formula	symmetry	system	method	ε_static as supplied to AMSET	effective polar phonon frequency in energy units [meV]
Bi2O2S	Pnnm	-	phonons at Γ and the response to a field (r2SCAN+rVV10)	217.0	40
InMg2CuSe4	I-42m	temperature: 600, bands: hse06, carriers: holes, doping: 19	phonons at Γ and the response to a field (r2SCAN+rVV10)	8.8	32
In4Se3S	Cm	temperature: 600, bands: hse06, carriers: holes, doping: 19	phonons at Γ and the response to a field (r2SCAN+rVV10)	9.4	29
CaCd2O3	Cmcm	-	phonons at Γ and the response to a field (r2SCAN)	10.8	60